First-principles data

[r2SCAN] 6H-BaRuO3 [P63/mmc]: bulk modulus B = 147 GPa
[r²SCAN+U] Li5Ni2Fe5O12 [P2/m]: bulk modulus B = 144 GPa
[r2SCAN] Ga2Fe6B (11-20) [#189]: surface energy = 1.98 J/m2
[r²SCAN+rVV10] CaMg3C4O12 [#155]: formation energy from the elements = -2.31 eV atom⁻¹; vs experiment: formation enthalpy = -4529.6 kJ/mol (huntite, 298.15 K)
[r2SCAN] CoFe6Si [#166]: formation energy from the elements = -0.16 eV atom⁻¹
[PBEsol] ZrHfC (110) [#74]: surface energy = 2.02 J/m2
[r2SCAN] anti-ReO3-type trisodium nitride: formation energy from the elements = 0.20 eV atom⁻¹
[r²SCAN+rVV10] V3AsTe3 [#176], spin-restricted: cell volume per atom = 21.5 Å³/atom
[r²SCAN+U] MnCaSiO4 [#62]: maximum local magnetic moment = 4.26 μ_B, magnetisation μ0M = 0.00 T, energy change from FM to the most stable non-FM ordering = -4 meV per magnetic atom
[r2SCAN] SnZrSb [#129]: theoretical density = 7.64 g/cm^3, energy relative to competing phases = 2 meV atom⁻¹, energy of cohesion = 4.35 eV atom⁻¹, DOS at EF = 0.37 per eV per atom
[r²SCAN+rVV10] RhNb [#123]: theoretical density = 10.47 g/cm^3, energy relative to competing phases = 1 meV atom⁻¹, energy of cohesion = 6.71 eV atom⁻¹, DOS at EF = 0.78 per eV per atom
[r2SCAN] Sr3CuRhO6 [C2/c], (11-1) surface: surface energy = 1.03 J/m2